Computed values

Task: estimate the r2SCAN result for a neutral In vacancy defect (Vac_In) in brownmillerite Sr2In2O5 (space group Ima2) (4b lattice site, (x, y, z) = (0.25, 0.56, 0.03), In-rich chemical potential limit).
Answer: energy of formation with atoms fixed at their unrelaxed positions 8.59 eV and variation of the total magnetic moment 1 Bohr magnetons

Q: What does r2SCAN give for the (100) surface of rubidium indium diphosphate (RbInP2O7) (space group P21/c) (terminated by O over O and PO, from the bulk band edges)?
A: The electron affinity χ is 2.97 eV.

Task: estimate the r2SCAN with HSE06 band edges result for Zr on Y's site in NaY(PO4)F (space group C2/m).
Answer: (+/0) charge transition level above the VBM 5.39 eV, donor ionization energy (+/0) 2.12 eV, acceptor ionization energy (0/−) 6.92 eV and (0/−) charge transition level below the CBM 0.60 eV

Task: estimate the HSE06 result for an interstitial N atom (N_i) in ferroelectric lithium metatantalate.
Answer: acceptor ionization energy (0/−) 3.37 eV, (0/−) charge transition level below the CBM 2.03 eV, (−/3−) charge transition level above the VBM 4.14 eV and (−/3−) charge transition level below the CBM 1.26 eV

Task: estimate the r2SCAN with HSE06 band edges result for a N vacancy defect (Vac_N) in Y(CN2)F (space group P21/m) (Wyckoff position 2e at (0.56, 0.25, 0.78)) (remark: further charges may be stable).
Answer: N_unpaired (q = +1) 0.00, N_unpaired (q = 0) 1 and N_unpaired (q = -1) 2

Q: What does r2SCAN give for a neutral Ga vacancy defect (Vac_Ga) in Mn4Co11Ga5 (space group R-3m) (Ga-rich chemical potential, lattice site 6c, frac. coords. [0, 0, 0.3]) (remark: ends as Co on Ga's site beside a vacancy of Co)?
A: The energy of formation with atoms fixed at their unrelaxed positions is 3.62 eV and the variation of the total magnetic moment is 3.9 Bohr magnetons.

Q: What does r2SCAN+rVV10 give for LaSAt (space group R-3m)?
A: The formation energy is -2.10 eV atom⁻¹.

Task: estimate the r2SCAN+rVV10 with HSE06 band edges result for K on the Dy site (K_Dy) in KDyS2 (space group R-3m) (under the most favorable growth conditions for the defect) (remark: further charges may be stable).
Answer: E_form (EF at midgap) 0.79 eV